compound  space group  functional  density of states N(E) averaged over approximately EF ± 0.2 eV [states/eV per atom]  energy relative to the Imm2 ordering [meV/atom]
Ag3Pd5  Cm, monoclinic  r²SCAN  0.847  -3.661